[LDA] YAgO2 (R-3m) (remark: doubtful): hole effective mass mh* harmonically averaged over directions = 0.779 mₑ
[r²SCAN] Sn5CdTe6 (C2/m): calculated band-gap energy = 0.00 eV
[r2SCAN+D3(BJ)] Sr2TeI2 (P-3m1): unit-cell edge length a = 4.742 Å, c = 10.84 Å, mass density = 4.378 g/cm^3, mean nearest-neighbor separation = 3.292 Å
[GGA-PBEsol] MgCd3Zn6S10 (Pm): E_form = -0.79 eV atom⁻¹
[r²SCAN] BaSrPCl (R3m) (remark: doubtful): hole effective mass mh* harmonically averaged over directions = 1.045 mₑ
[PET-OMAD-S (machine-learned potential)] Rb2K2AuBr2Cl (P2/m), +3.6% biaxial strain in the (001) plane, other dimensions held: ΔE vs. the undeformed cell = 8.302 meV per atom, mean in-plane stress σ∥ (positive = tensile) = 0.950 GPa
[M06-HF] RbK4CuBi2 (R-3m): calculated band-gap energy = 4.62 eV
[EAM (force field)] ordered W0.25Mo0.75 (P2/m): GH = 132.6 GPa, Hill-averaged Young's modulus = 344.9 GPa, VRH Poisson's ratio = 0.301, longitudinal wave velocity of the polycrystalline aggregate = 6.118 km/s, aggregate shear-wave velocity VS = 3.265 km/s, elastic-constant Debye temperature TD = 433.2 K